Compound, Symmetry, System, Theory, Result
KN3, R-3m, -, PBEsol, elastic Debye temperature 197.6 K
tetragonal Au₅Cu₄Ge, P4/mmm, "(110) face, 4.4 Å thick", HSE06, calculated band gap 0.00 eV
SrMgGa4, P6/mmm, "(10-10) surface, 11.8 Å film", r²SCAN, mean distance to the nearest neighbour 2.772 Å; distance between the film's outermost nuclei 10.36 Å; shortest distance between two atoms 2.566 Å
Ti3C2Si, P63/mmc, "Hf substituting for Ti (3-fold site), 1 in 24", MACE-MPA-0 (machine-learned potential), substitution energy 0.17 eV